We ran HSE06 hybrid DFT on ZnYAl4 (space group P-3m1) (remark: doubtful: it includes the strain energy of another functional's geometry) and found that its ΔH_f is -0.19 eV/atom.
We ran r2SCAN meta-GGA on Sr2ZrSnO6 (space group Pm) and found that its avg. NN distance at the Sn site (5 neighbors) is 2.040 Å.